Relaxed structures from a DFT study of these cases:
- a 2-atom Nb cluster on hydroxylated monoclinic HfO2(-111), with 2.3 terminal OH and 2.3 bridging OH per nm²
- a single Nb adatom on hydroxylated monoclinic HfO2(-111), with 2.3 terminal OH and 2.3 bridging OH per nm²
- a 3-atom Nb cluster on hydroxylated monoclinic HfO2(-111), with 2.3 terminal OH and 2.3 bridging OH per nm²
- a 4-atom Nb cluster on hydroxylated monoclinic HfO2(-111), with 2.3 terminal OH and 2.3 bridging OH per nm²
- a 5-atom Nb cluster on hydroxylated monoclinic HfO2(-111), with 2.3 terminal OH and 2.3 bridging OH per nm²
- a 6-atom Nb cluster on hydroxylated monoclinic HfO2(-111), with 2.3 terminal OH and 2.3 bridging OH per nm²

They can include metastable forms and reference structures, such as a clean host or a free molecule. Learned potentials proposed many of the starting structures, and made any amorphous part.

A slab (H12Hf36Nb5O78, net moment 1 μB), relaxed in r2SCAN+rVV10 with the first 45 atoms held:
131
Lattice="11.8704 0 0 -4.9449 11.0328 0 0 0 29.8" pbc="T T F"
H 5.752 0.768 2.002
H 0.146 4.445 2.002
H 6.412 8.123 2.002
O 6.536 0.736 2.554
O 0.931 4.414 2.554
O 7.197 8.091 2.554
H 7.313 2.318 2.788
H 1.708 5.995 2.788
H -3.897 9.673 2.788
O 7.826 3.063 3.194
O 2.221 6.74 3.194
O -3.384 10.418 3.194
O 10.59 0.437 3.717
O 4.985 4.115 3.717
O -0.62 7.792 3.717
O 4.18 0.523 3.891
O -1.425 4.201 3.891
O 4.84 7.878 3.891
O 1.743 1.993 4.308
Hf 9.5 2.306 4.263
O 8.008 5.67 4.308
Hf 3.895 5.984 4.263
O 2.403 9.348 4.308
Hf -1.71 9.662 4.263
Hf 6.26 0.164 4.484
O 8.253 0.694 4.527
Hf 3.756 2.563 4.467
Hf 0.655 3.842 4.484
O 2.648 4.372 4.527
Hf -1.849 6.241 4.467
Hf 6.92 7.519 4.484
O -2.957 8.05 4.527
Hf 4.416 9.918 4.467
Hf 0.508 0.409 4.787
Hf 6.773 4.087 4.787
Hf 1.168 7.764 4.787
O 5.818 2.115 5.187
O 0.212 5.793 5.187
O 6.478 9.47 5.187
O -0.556 2.245 5.378
O 5.71 5.923 5.378
O 0.105 9.6 5.378
O 8.502 3.201 5.728
O 2.897 6.879 5.728
O -2.708 10.556 5.728
O 3.7 2.747 6.432
O -1.92 6.43 6.43
O 4.357 10.11 6.431
O 6.606 0.15 6.807
O 1.007 3.823 6.79
O 7.274 7.509 6.8
O 0.206 0.295 6.941
O 6.466 3.971 6.933
O 0.867 7.662 6.949
Hf 5.498 1.975 7.296
Hf -0.125 5.659 7.305
Hf 6.151 9.333 7.289
Hf 5.995 5.951 7.537
O 4.236 0.409 7.648
Hf -0.268 2.273 7.562
O -1.378 4.079 7.617
O 4.886 7.769 7.64
Hf 0.381 9.631 7.633
O 9.619 1.682 7.669
Hf 8.521 3.495 7.747
O 4.014 5.36 7.66
Hf 2.903 7.181 7.733
O -1.592 9.037 7.691
Hf -2.678 10.865 7.75
Hf 8.357 0.118 7.974
Hf 2.759 3.787 7.962
Hf -2.823 7.446 7.998
O 1.775 1.801 8.334
O 8.017 5.461 8.343
O 2.446 9.157 8.351
O 7.241 1.964 8.524
O 1.638 5.636 8.496
O -3.964 9.32 8.513
O 4.557 3.003 8.838
O -1.065 6.657 8.829
O 5.209 10.38 8.821
O -0.286 2.484 9.601
O 5.952 6.152 9.578
O 0.362 9.797 9.679
O 8.82 3.563 9.938
O 3.141 7.197 9.92
O -2.422 10.926 9.951
O 2.412 3.652 10.053
O -3.237 7.286 10.096
O 3.074 11.004 10.072
Hf 1.474 1.674 10.497
Hf 7.705 5.352 10.484
Hf 2.113 9.039 10.496
O 6.219 8.721 10.624
O -0.016 5.017 10.669
Hf 1.974 5.576 10.722
Hf -3.681 9.329 10.666
O 5.594 1.391 10.817
Hf 7.584 1.938 10.781
Hf 4.502 3.208 10.798
Hf 5.121 10.564 10.779
Hf -1.147 6.883 10.885
O 0.201 0.076 11.009
O 6.511 3.767 11.02
Hf 4.975 7.149 11.009
Hf -1.248 3.453 11.096
O 0.897 7.418 11.184
O -1.671 8.904 11.262
Hf -0.66 10.875 11.315
O 9.644 1.552 11.38
O 4.021 5.235 11.382
O 3.244 1.756 11.573
O 3.948 9.004 11.564
O 9.468 5.305 11.694
O 0.445 2.648 12.113
O 6.627 6.385 12.1
O 1.329 10.118 12.136
H 1.814 10.992 12.421
H 7.139 7.084 12.551
O 7.363 1.297 12.729
H 0.908 3.302 12.661
O 7.885 8.848 12.73
O 1.776 5.248 12.794
H 8.187 1.253 13.222
H 2.655 5.163 13.183
H 7.389 9.461 13.282
Nb 0.414 6.94 13.436
Nb -1.931 8.586 13.409
Nb -1.736 6.007 13.639
Nb 0.614 9.497 14.11
Nb -1.212 10.801 14.281

A slab (H12Hf36Nb5O78, net moment 1 μB), relaxed in r2SCAN+rVV10 with the first 45 atoms held:
131
Lattice="11.8704 0 0 -4.9449 11.0328 0 0 0 29.8" pbc="T T F"
H 5.752 0.768 2.002
H 0.146 4.445 2.002
H 6.412 8.123 2.002
O 6.536 0.736 2.554
O 0.931 4.414 2.554
O 7.197 8.091 2.554
H 7.313 2.318 2.788
H 1.708 5.995 2.788
H -3.897 9.673 2.788
O 7.826 3.063 3.194
O 2.221 6.74 3.194
O -3.384 10.418 3.194
O 10.59 0.437 3.717
O 4.985 4.115 3.717
O -0.62 7.792 3.717
O 4.18 0.523 3.891
O -1.425 4.201 3.891
O 4.84 7.878 3.891
O 1.743 1.993 4.308
Hf 9.5 2.306 4.263
O 8.008 5.67 4.308
Hf 3.895 5.984 4.263
O 2.403 9.348 4.308
Hf -1.71 9.662 4.263
Hf 6.26 0.164 4.484
O 8.253 0.694 4.527
Hf 3.756 2.563 4.467
Hf 0.655 3.842 4.484
O 2.648 4.372 4.527
Hf -1.849 6.241 4.467
Hf 6.92 7.519 4.484
O -2.957 8.05 4.527
Hf 4.416 9.918 4.467
Hf 0.508 0.409 4.787
Hf 6.773 4.087 4.787
Hf 1.168 7.764 4.787
O 5.818 2.115 5.187
O 0.212 5.793 5.187
O 6.478 9.47 5.187
O -0.556 2.245 5.378
O 5.71 5.923 5.378
O 0.105 9.6 5.378
O 8.502 3.201 5.728
O 2.897 6.879 5.728
O -2.708 10.556 5.728
O 3.711 2.778 6.429
O -1.912 6.459 6.432
O 4.372 10.139 6.43
O 6.617 0.153 6.802
O 1.011 3.841 6.784
O 7.287 7.515 6.804
O 6.466 3.976 6.935
O 0.202 0.294 6.951
O 0.865 7.663 6.953
Hf 5.501 1.98 7.293
Hf -0.134 5.67 7.309
Hf 6.16 9.33 7.287
Hf 5.998 5.966 7.537
O 4.225 0.418 7.59
Hf -0.267 2.29 7.55
O -1.393 4.08 7.554
O 4.88 7.766 7.56
Hf 0.385 9.644 7.606
O 9.638 1.667 7.727
Hf 8.52 3.495 7.75
O 4.026 5.365 7.693
Hf 2.908 7.188 7.739
O -1.584 9.042 7.72
Hf -2.686 10.863 7.749
Hf 8.361 0.108 7.982
Hf 2.76 3.801 7.957
Hf -2.819 7.454 8.023
O 1.776 1.819 8.307
O 8.008 5.459 8.345
O 2.439 9.159 8.348
O 7.239 1.963 8.522
O 1.632 5.638 8.513
O -3.975 9.317 8.544
O 4.546 2.984 8.844
O -1.096 6.598 8.861
O 5.163 10.243 8.86
O -0.24 2.655 9.57
O 5.999 6.31 9.58
O 0.409 9.944 9.637
O 8.847 3.561 9.926
O 3.225 7.21 9.898
O -2.367 10.96 9.905
O 8.04 0.006 10.084
O 2.434 3.681 10.06
O -3.227 7.313 10.114
Hf 1.494 1.716 10.44
Hf 7.72 5.368 10.476
Hf 2.131 9.047 10.487
O 0.17 0.171 10.675
Hf 2.005 5.622 10.714
Hf -3.64 9.377 10.712
O 5.62 1.425 10.837
Hf 7.61 1.95 10.784
Hf 4.506 3.224 10.801
Hf 5.136 10.589 10.801
O 0.012 5.071 10.867
Hf -1.159 6.911 10.941
O 6.512 3.789 10.954
O 0.927 7.454 10.963
O 6.316 8.79 11.029
Hf -1.236 3.47 11.102
Hf 5.003 7.169 11.069
O -1.564 8.957 11.203
Hf -0.629 10.907 11.183
O 9.678 1.57 11.403
O 4.061 5.263 11.384
O 3.927 9.01 11.544
O 3.254 1.737 11.57
O 9.434 5.258 11.711
O 0.45 2.594 12.116
O 6.643 6.307 12.133
O 1.248 10.101 12.172
H 1.771 10.937 12.466
H 0.946 3.248 12.636
O 7.372 1.299 12.726
H 7.223 6.907 12.65
O -3.411 10.127 12.671
O 1.86 5.213 12.803
H -3.709 10.973 13.015
H 8.184 1.252 13.239
H 2.737 5.154 13.199
Nb -1.86 8.749 13.324
Nb 0.355 6.68 13.473
Nb -2.143 6.15 13.681
Nb 0.407 9.253 14.052
Nb -0.738 7.408 15.565

A slab (H12Hf36Nb5O78, net moment 1 μB), relaxed in r2SCAN+rVV10 with the first 45 atoms held:
131
Lattice="11.8704 0 0 -4.9449 11.0328 0 0 0 29.8" pbc="T T F"
H 5.752 0.768 2.002
H 0.146 4.445 2.002
H 6.412 8.123 2.002
O 6.536 0.736 2.554
O 0.931 4.414 2.554
O 7.197 8.091 2.554
H 7.313 2.318 2.788
H 1.708 5.995 2.788
H -3.897 9.673 2.788
O 7.826 3.063 3.194
O 2.221 6.74 3.194
O -3.384 10.418 3.194
O 10.59 0.437 3.717
O 4.985 4.115 3.717
O -0.62 7.792 3.717
O 4.18 0.523 3.891
O -1.425 4.201 3.891
O 4.84 7.878 3.891
O 1.743 1.993 4.308
Hf 9.5 2.306 4.263
O 8.008 5.67 4.308
Hf 3.895 5.984 4.263
O 2.403 9.348 4.308
Hf -1.71 9.662 4.263
Hf 6.26 0.164 4.484
O 8.253 0.694 4.527
Hf 3.756 2.563 4.467
Hf 0.655 3.842 4.484
O 2.648 4.372 4.527
Hf -1.849 6.241 4.467
Hf 6.92 7.519 4.484
O -2.957 8.05 4.527
Hf 4.416 9.918 4.467
Hf 0.508 0.409 4.787
Hf 6.773 4.087 4.787
Hf 1.168 7.764 4.787
O 5.818 2.115 5.187
O 0.212 5.793 5.187
O 6.478 9.47 5.187
O -0.556 2.245 5.378
O 5.71 5.923 5.378
O 0.105 9.6 5.378
O 8.502 3.201 5.728
O 2.897 6.879 5.728
O -2.708 10.556 5.728
O 3.688 2.776 6.44
O -1.898 6.446 6.433
O 4.362 10.137 6.432
O 6.612 0.156 6.794
O 1.019 3.827 6.805
O 7.274 7.503 6.779
O 0.205 0.306 6.939
O 6.473 3.978 6.945
O 0.869 7.646 6.945
Hf 5.462 1.996 7.327
Hf -0.1 5.647 7.299
Hf 6.149 9.336 7.292
Hf -0.266 2.287 7.54
Hf 6.002 5.955 7.54
Hf 0.395 9.633 7.527
O 4.219 0.401 7.603
O -1.381 4.093 7.607
O 4.881 7.773 7.605
O 9.62 1.687 7.676
O 4.03 5.357 7.7
Hf 2.91 7.161 7.748
O -1.582 9.034 7.677
Hf 8.513 3.499 7.75
Hf -2.701 10.855 7.755
Hf 8.354 0.127 7.978
Hf 2.791 3.775 8.049
Hf -2.846 7.474 7.973
O 8.046 5.476 8.349
O 2.449 9.153 8.335
O 1.741 1.801 8.385
O 7.233 1.959 8.53
O 1.64 5.619 8.537
O -3.98 9.305 8.49
O -1.061 6.664 8.847
O 5.197 10.369 8.847
O 4.513 2.938 8.882
O -0.318 2.547 9.587
O 6.018 6.276 9.555
O 0.411 9.882 9.558
O 8.815 3.528 9.926
O 3.206 7.228 9.918
O -2.402 10.851 9.89
O 8.012 0.002 10.096
O -3.169 7.353 10.081
O 2.441 3.654 10.183
Hf 1.401 1.704 10.523
Hf 7.734 5.375 10.493
Hf 2.16 9.034 10.473
O 6.276 8.804 10.724
O 5.596 1.367 10.843
Hf 7.576 1.971 10.769
O -0.006 5.083 10.781
Hf 1.969 5.646 10.834
Hf -1.118 6.887 10.805
Hf -3.607 9.299 10.79
Hf 5.146 10.602 10.806
O 6.488 3.803 10.886
O 0.893 7.47 10.946
O 0.229 0.111 10.997
Hf 4.481 3.17 11.012
Hf 5.043 7.23 10.996
Hf -0.593 10.75 11.019
Hf -1.249 3.475 11.08
O 4.118 5.383 11.425
O -1.535 8.911 11.419
O 9.591 1.57 11.454
O 3.173 1.429 11.635
O -2.349 5.346 11.579
O 3.938 9.056 11.564
O 0.387 2.724 12.111
O 6.686 6.426 12.08
O 1.093 9.984 12.104
H 7.204 7.154 12.509
H 1.563 10.641 12.636
O -3.898 8.749 12.726
O 1.839 5.349 12.838
O 7.296 1.853 12.901
H 8.144 1.719 13.342
H -3.127 8.696 13.296
Nb 3.75 4.637 13.454
Nb 1.483 3.524 13.72
Nb 3.205 1.691 13.758
Nb 5.478 2.76 13.919
H 1.562 3.671 15.603
H 3.068 1.337 15.671
Nb 3.502 3.259 15.727

A slab (H12Hf36Nb5O78, net moment 1 μB), relaxed in PBEsol with the first 45 atoms held:
131
Lattice="11.8704 0 0 -4.9449 11.0328 0 0 0 29.8" pbc="T T F"
H 5.752 0.768 2.002
H 0.146 4.445 2.002
H 6.412 8.123 2.002
O 6.536 0.736 2.554
O 0.931 4.414 2.554
O 7.197 8.091 2.554
H 7.313 2.318 2.788
H 1.708 5.995 2.788
H -3.897 9.673 2.788
O 7.826 3.063 3.194
O 2.221 6.74 3.194
O -3.384 10.418 3.194
O 10.59 0.437 3.717
O 4.985 4.115 3.717
O -0.62 7.792 3.717
O 4.18 0.523 3.891
O -1.425 4.201 3.891
O 4.84 7.878 3.891
O 1.743 1.993 4.308
Hf 9.5 2.306 4.263
O 8.008 5.67 4.308
Hf 3.895 5.984 4.263
O 2.403 9.348 4.308
Hf -1.71 9.662 4.263
Hf 6.26 0.164 4.484
O 8.253 0.694 4.527
Hf 3.756 2.563 4.467
Hf 0.655 3.842 4.484
O 2.648 4.372 4.527
Hf -1.849 6.241 4.467
Hf 6.92 7.519 4.484
O -2.957 8.05 4.527
Hf 4.416 9.918 4.467
Hf 0.508 0.409 4.787
Hf 6.773 4.087 4.787
Hf 1.168 7.764 4.787
O 5.818 2.115 5.187
O 0.212 5.793 5.187
O 6.478 9.47 5.187
O -0.556 2.245 5.378
O 5.71 5.923 5.378
O 0.105 9.6 5.378
O 8.502 3.201 5.728
O 2.897 6.879 5.728
O -2.708 10.556 5.728
O 3.704 2.757 6.432
O -1.921 6.43 6.427
O 4.363 10.116 6.43
O 6.608 0.164 6.808
O 1.005 3.821 6.794
O 7.274 7.514 6.797
O 0.209 0.296 6.942
O 6.47 3.969 6.932
O 0.87 7.662 6.946
Hf 5.491 1.974 7.286
Hf -0.121 5.654 7.291
Hf 6.155 9.329 7.282
Hf 5.995 5.956 7.533
O 4.231 0.411 7.63
Hf -0.268 2.273 7.577
O -1.379 4.077 7.61
O 4.883 7.771 7.629
Hf 0.387 9.637 7.631
O 9.612 1.685 7.68
Hf 8.524 3.502 7.741
O 4.016 5.364 7.674
Hf 2.896 7.192 7.74
O -1.59 9.04 7.694
Hf -2.682 10.865 7.757
Hf 8.359 0.107 7.975
Hf 2.759 3.792 7.968
Hf -2.824 7.456 7.996
O 1.77 1.806 8.342
O 8.008 5.466 8.34
O 2.446 9.168 8.347
O 7.237 1.968 8.543
O 1.639 5.635 8.489
O -3.966 9.316 8.52
O 4.559 2.991 8.84
O -1.067 6.652 8.81
O 5.211 10.373 8.817
O -0.301 2.461 9.62
O 5.947 6.166 9.573
O 0.367 9.832 9.661
O 8.819 3.574 9.929
O 3.126 7.207 9.934
O -2.425 10.929 9.944
O 2.415 3.652 10.054
O -3.236 7.285 10.089
O 3.082 11.016 10.075
Hf 1.478 1.668 10.509
Hf 7.693 5.366 10.481
Hf 2.08 9.068 10.544
O -0.021 5.006 10.639
O 6.225 8.733 10.634
Hf 7.587 1.965 10.7
Hf 1.976 5.579 10.706
Hf -3.661 9.343 10.674
Hf 4.497 3.209 10.801
Hf -1.164 6.856 10.849
Hf 5.126 10.558 10.772
O 5.619 1.418 10.876
O 0.2 0.074 11.048
O 6.517 3.772 11.03
Hf 4.972 7.16 11.006
Hf -1.245 3.465 11.123
O 0.867 7.4 11.168
O -1.647 8.88 11.216
Hf -0.626 10.852 11.348
O 9.588 1.567 11.436
O 4.02 5.239 11.384
O 3.256 1.757 11.571
O 3.957 9.023 11.563
O 9.461 5.307 11.695
O 0.458 2.667 12.118
O 6.621 6.402 12.088
O 1.27 10.088 12.125
H 7.139 7.152 12.498
H 0.928 3.364 12.634
H 6.894 0.379 12.676
O 7.892 8.723 12.721
O 7.385 1.283 12.795
O 1.783 5.226 12.78
H 8.3 1.108 13.094
H 2.696 5.155 13.118
Nb 0.461 6.952 13.336
Nb -1.909 8.524 13.349
H 7.427 9.364 13.289
Nb -1.662 5.95 13.619
Nb 0.624 9.484 14.011
Nb -1.334 10.669 14.2

A slab (H12Hf36Nb5O78, net moment 1 μB), relaxed in rev-vdW-DF2 with the first 45 atoms held:
131
Lattice="11.8704 0 0 -4.9449 11.0328 0 0 0 29.8" pbc="T T F"
H 5.752 0.768 2.002
H 0.146 4.445 2.002
H 6.412 8.123 2.002
O 6.536 0.736 2.554
O 0.931 4.414 2.554
O 7.197 8.091 2.554
H 7.313 2.318 2.788
H 1.708 5.995 2.788
H -3.897 9.673 2.788
O 7.826 3.063 3.194
O 2.221 6.74 3.194
O -3.384 10.418 3.194
O 10.59 0.437 3.717
O 4.985 4.115 3.717
O -0.62 7.792 3.717
O 4.18 0.523 3.891
O -1.425 4.201 3.891
O 4.84 7.878 3.891
O 1.743 1.993 4.308
Hf 9.5 2.306 4.263
O 8.008 5.67 4.308
Hf 3.895 5.984 4.263
O 2.403 9.348 4.308
Hf -1.71 9.662 4.263
Hf 6.26 0.164 4.484
O 8.253 0.694 4.527
Hf 3.756 2.563 4.467
Hf 0.655 3.842 4.484
O 2.648 4.372 4.527
Hf -1.849 6.241 4.467
Hf 6.92 7.519 4.484
O -2.957 8.05 4.527
Hf 4.416 9.918 4.467
Hf 0.508 0.409 4.787
Hf 6.773 4.087 4.787
Hf 1.168 7.764 4.787
O 5.818 2.115 5.187
O 0.212 5.793 5.187
O 6.478 9.47 5.187
O -0.556 2.245 5.378
O 5.71 5.923 5.378
O 0.105 9.6 5.378
O 8.502 3.201 5.728
O 2.897 6.879 5.728
O -2.708 10.556 5.728
O 3.696 2.747 6.447
O -1.923 6.431 6.445
O 4.354 10.111 6.446
O 6.608 0.149 6.823
O 1.009 3.822 6.806
O 7.278 7.511 6.817
O 0.206 0.29 6.958
O 6.466 3.966 6.95
O 0.867 7.658 6.965
Hf 5.498 1.973 7.312
Hf -0.124 5.657 7.318
Hf 6.149 9.333 7.304
Hf -0.267 2.272 7.592
O -1.382 4.078 7.643
Hf 5.996 5.951 7.562
O 4.232 0.406 7.671
O 9.617 1.676 7.687
O 4.013 5.355 7.679
O 4.882 7.768 7.664
O -1.594 9.03 7.705
Hf 0.383 9.628 7.663
Hf 8.514 3.487 7.767
Hf 2.896 7.176 7.753
Hf -2.685 10.858 7.771
Hf 8.355 0.11 8.01
Hf 2.757 3.78 7.996
Hf -2.825 7.438 8.033
O 1.773 1.798 8.368
O 8.014 5.458 8.376
O 2.446 9.154 8.386
O 1.633 5.628 8.534
O 7.234 1.956 8.564
O -3.969 9.311 8.558
O 4.562 2.997 8.876
O -1.059 6.651 8.866
O 5.214 10.375 8.861
O -0.296 2.47 9.646
O 5.941 6.142 9.617
O 0.356 9.788 9.721
O 8.817 3.557 9.977
O 3.133 7.193 9.964
O -2.421 10.922 9.989
O 2.41 3.641 10.101
O -3.234 7.271 10.149
O 3.07 10.993 10.124
Hf 7.697 5.341 10.534
Hf 1.469 1.665 10.551
Hf 2.103 9.035 10.552
O -0.022 5.006 10.718
O 6.219 8.711 10.671
Hf -3.676 9.325 10.722
Hf 7.581 1.931 10.839
Hf 4.496 3.195 10.85
Hf 1.973 5.567 10.776
Hf 5.119 10.55 10.833
O 5.592 1.377 10.876
Hf -1.158 6.854 10.931
O 0.2 0.067 11.089
O 6.505 3.759 11.092
Hf 4.971 7.139 11.072
Hf -1.256 3.439 11.166
O 0.883 7.41 11.261
O -1.663 8.888 11.312
O 4.016 5.225 11.445
Hf -0.666 10.859 11.388
O 9.639 1.544 11.458
O 3.239 1.746 11.648
O 3.946 8.993 11.637
O 9.458 5.288 11.772
O 0.448 2.646 12.185
O 6.621 6.374 12.167
O 1.325 10.108 12.216
H 1.821 10.999 12.509
H 7.137 7.093 12.612
H 0.926 3.325 12.712
O 7.357 1.288 12.803
O 7.872 8.798 12.802
O 1.768 5.214 12.86
H 8.194 1.238 13.295
H 2.656 5.124 13.252
H 7.375 9.432 13.35
Nb 0.431 6.953 13.476
Nb -1.933 8.572 13.459
Nb -1.7 5.968 13.724
Nb 0.602 9.491 14.199
Nb -1.284 10.754 14.316

A slab (H12Hf36Nb5O78, net moment 1 μB), relaxed in PBEsol with the first 45 atoms held:
131
Lattice="11.8704 0 0 -4.9449 11.0328 0 0 0 29.8" pbc="T T F"
H 5.752 0.768 2.002
H 0.146 4.445 2.002
H 6.412 8.123 2.002
O 6.536 0.736 2.554
O 0.931 4.414 2.554
O 7.197 8.091 2.554
H 7.313 2.318 2.788
H 1.708 5.995 2.788
H -3.897 9.673 2.788
O 7.826 3.063 3.194
O 2.221 6.74 3.194
O -3.384 10.418 3.194
O 10.59 0.437 3.717
O 4.985 4.115 3.717
O -0.62 7.792 3.717
O 4.18 0.523 3.891
O -1.425 4.201 3.891
O 4.84 7.878 3.891
O 1.743 1.993 4.308
Hf 9.5 2.306 4.263
O 8.008 5.67 4.308
Hf 3.895 5.984 4.263
O 2.403 9.348 4.308
Hf -1.71 9.662 4.263
Hf 6.26 0.164 4.484
O 8.253 0.694 4.527
Hf 3.756 2.563 4.467
Hf 0.655 3.842 4.484
O 2.648 4.372 4.527
Hf -1.849 6.241 4.467
Hf 6.92 7.519 4.484
O -2.957 8.05 4.527
Hf 4.416 9.918 4.467
Hf 0.508 0.409 4.787
Hf 6.773 4.087 4.787
Hf 1.168 7.764 4.787
O 5.818 2.115 5.187
O 0.212 5.793 5.187
O 6.478 9.47 5.187
O -0.556 2.245 5.378
O 5.71 5.923 5.378
O 0.105 9.6 5.378
O 8.502 3.201 5.728
O 2.897 6.879 5.728
O -2.708 10.556 5.728
O 3.713 2.782 6.43
O -1.914 6.458 6.427
O 4.372 10.135 6.431
O 6.618 0.165 6.803
O 1.008 3.838 6.788
O 7.283 7.516 6.801
O 0.203 0.294 6.948
O 6.467 3.971 6.933
O 0.866 7.661 6.95
Hf 5.491 1.977 7.284
Hf -0.134 5.666 7.298
Hf 6.164 9.323 7.28
O -1.396 4.077 7.548
Hf 5.995 5.968 7.536
O 4.219 0.419 7.576
Hf -0.269 2.288 7.555
O 4.876 7.766 7.561
Hf 0.392 9.647 7.6
O 9.627 1.668 7.728
Hf 8.521 3.502 7.74
O 4.025 5.365 7.701
O -1.578 9.045 7.726
Hf 2.9 7.193 7.75
Hf -2.691 10.858 7.755
Hf 8.362 0.093 7.982
Hf 2.759 3.804 7.962
Hf -2.822 7.463 8.02
O 1.769 1.818 8.313
O 7.997 5.461 8.338
O 2.431 9.163 8.354
O 7.234 1.965 8.543
O 1.632 5.632 8.509
O -3.977 9.316 8.541
O 4.547 2.971 8.849
O -1.109 6.587 8.842
O 5.171 10.249 8.852
O -0.264 2.627 9.579
O 5.986 6.302 9.58
O 0.414 9.99 9.62
O 8.845 3.566 9.912
O 3.223 7.208 9.911
O -2.38 10.955 9.914
O 8.045 0.01 10.084
O 2.433 3.675 10.058
O -3.234 7.309 10.101
Hf 1.491 1.71 10.444
Hf 7.711 5.375 10.47
Hf 2.093 9.062 10.541
O 0.165 0.173 10.734
Hf 7.614 1.974 10.69
Hf 2 5.622 10.702
Hf -3.641 9.374 10.729
Hf 4.496 3.223 10.805
Hf 5.133 10.575 10.792
O 5.645 1.446 10.89
O -0.001 5.062 10.853
Hf -1.177 6.898 10.907
O 0.899 7.431 10.893
O 6.516 3.785 10.966
O 6.304 8.787 11.004
Hf -1.236 3.471 11.121
Hf 4.995 7.168 11.073
O -1.547 8.957 11.179
Hf -0.59 10.887 11.191
O 9.617 1.577 11.446
O 4.053 5.255 11.401
O 3.264 1.727 11.569
O 3.928 9.023 11.551
O 9.426 5.25 11.706
O 0.462 2.623 12.113
O 6.651 6.318 12.121
O 1.177 10.06 12.151
H 0.965 3.337 12.579
H 7.274 6.921 12.621
H 6.889 0.321 12.656
O -3.429 10.073 12.712
O 7.386 1.22 12.774
O 1.828 5.115 12.776
H -3.614 10.982 13.005
H 8.285 1.042 13.112
H 2.728 5.072 13.149
Nb -1.867 8.709 13.265
Nb 0.357 6.642 13.371
Nb -2.13 6.145 13.657
Nb 0.461 9.214 13.919
Nb -0.704 7.397 15.455

A slab (H12Hf36Nb5O78, net moment 1 μB), relaxed in rev-vdW-DF2 with the first 45 atoms held:
131
Lattice="11.8704 0 0 -4.9449 11.0328 0 0 0 29.8" pbc="T T F"
H 5.752 0.768 2.002
H 0.146 4.445 2.002
H 6.412 8.123 2.002
O 6.536 0.736 2.554
O 0.931 4.414 2.554
O 7.197 8.091 2.554
H 7.313 2.318 2.788
H 1.708 5.995 2.788
H -3.897 9.673 2.788
O 7.826 3.063 3.194
O 2.221 6.74 3.194
O -3.384 10.418 3.194
O 10.59 0.437 3.717
O 4.985 4.115 3.717
O -0.62 7.792 3.717
O 4.18 0.523 3.891
O -1.425 4.201 3.891
O 4.84 7.878 3.891
O 1.743 1.993 4.308
Hf 9.5 2.306 4.263
O 8.008 5.67 4.308
Hf 3.895 5.984 4.263
O 2.403 9.348 4.308
Hf -1.71 9.662 4.263
Hf 6.26 0.164 4.484
O 8.253 0.694 4.527
Hf 3.756 2.563 4.467
Hf 0.655 3.842 4.484
O 2.648 4.372 4.527
Hf -1.849 6.241 4.467
Hf 6.92 7.519 4.484
O -2.957 8.05 4.527
Hf 4.416 9.918 4.467
Hf 0.508 0.409 4.787
Hf 6.773 4.087 4.787
Hf 1.168 7.764 4.787
O 5.818 2.115 5.187
O 0.212 5.793 5.187
O 6.478 9.47 5.187
O -0.556 2.245 5.378
O 5.71 5.923 5.378
O 0.105 9.6 5.378
O 8.502 3.201 5.728
O 2.897 6.879 5.728
O -2.708 10.556 5.728
O 3.707 2.778 6.443
O -1.916 6.46 6.447
O 4.368 10.138 6.446
O 6.62 0.153 6.817
O 1.014 3.841 6.801
O 7.291 7.515 6.822
O 0.202 0.289 6.969
O 6.466 3.973 6.952
O 0.864 7.659 6.969
Hf 5.5 1.979 7.309
Hf -0.135 5.67 7.325
Hf 6.16 9.329 7.304
O 4.22 0.416 7.612
Hf -0.264 2.29 7.576
O -1.397 4.078 7.577
Hf 6.001 5.966 7.562
O 4.876 7.764 7.583
Hf 0.388 9.643 7.631
O 9.637 1.661 7.744
O 4.025 5.36 7.71
O -1.585 9.036 7.737
Hf 8.513 3.487 7.768
Hf 2.901 7.18 7.759
Hf -2.693 10.853 7.768
Hf 8.359 0.102 8.016
Hf 2.758 3.796 7.991
Hf -2.819 7.446 8.061
O 1.776 1.813 8.341
O 8.006 5.455 8.379
O 2.436 9.155 8.382
O 7.233 1.956 8.559
O 1.626 5.631 8.554
O -3.979 9.308 8.586
O 4.55 2.979 8.882
O -1.092 6.591 8.9
O 5.165 10.236 8.899
O -0.25 2.643 9.61
O 5.989 6.299 9.622
O 0.4 9.942 9.675
O 3.226 7.203 9.938
O -2.36 10.95 9.945
O 8.847 3.552 9.965
O 2.432 3.673 10.108
O 3.091 11.03 10.132
O -3.225 7.302 10.168
Hf 1.491 1.707 10.486
Hf 7.717 5.358 10.524
Hf 2.126 9.039 10.536
O 0.169 0.164 10.734
Hf 7.61 1.943 10.842
Hf 2.001 5.617 10.772
Hf -3.639 9.368 10.773
O 5.619 1.411 10.88
Hf 4.5 3.214 10.851
O 0.007 5.058 10.92
Hf 5.13 10.574 10.854
O 6.507 3.78 11.02
Hf -1.163 6.891 10.997
O 0.919 7.449 11.018
Hf 5 7.156 11.133
O 6.312 8.779 11.082
Hf -1.242 3.453 11.167
Hf -0.628 10.897 11.238
O -1.552 8.95 11.279
O 9.673 1.557 11.475
O 4.053 5.252 11.456
O 3.252 1.724 11.642
O 3.918 8.998 11.617
O 9.426 5.236 11.785
O 0.457 2.586 12.182
O 6.647 6.299 12.198
O 1.229 10.082 12.245
H 1.76 10.929 12.546
H 0.963 3.262 12.689
H 7.245 6.9 12.72
O -3.424 10.117 12.749
O 7.355 1.288 12.796
O 1.843 5.176 12.872
H -3.693 10.988 13.085
H 8.17 1.247 13.324
H 2.729 5.119 13.272
Nb -1.896 8.711 13.384
Nb 0.336 6.657 13.535
Nb -2.159 6.121 13.757
Nb 0.375 9.23 14.146
Nb -0.769 7.381 15.623
